Simulation summary

r2SCAN+rVV10 run on antipolar orthorhombic (Pbca) HfO2 with Gd on 6.25% of the cation sites, Sc on 6.25% of the cation sites and compensating vacancies on 3.12% of the O sites, stress-free, one quasi-random Hf28Gd2Sc2O62 cell finished: average effective coordination number of Gd = 6.9, average length of bonds to Gd = 2.323 angstrom, average effective coordination number of Hf = 6.5, average length of bonds to Hf = 2.121 angstrom, average effective coordination number of Sc = 6.3, average length of bonds to Sc = 2.136 angstrom